{"formula": "Ti3CN2", "sg": "C2/m", "xc": "PET-OMat-S (machine-learned potential)", "remark": "without LO-TO splitting", "top zone-centre optical mode [cm^-1]": 683}
{"formula": "tungsten molybdenum nitride WMo₂N₃", "sg": "P6̄m2", "xc": "MACE-MPA-0 (machine-learned potential)", "remark": "without LO-TO splitting", "top zone-centre optical mode [cm^-1]": 643}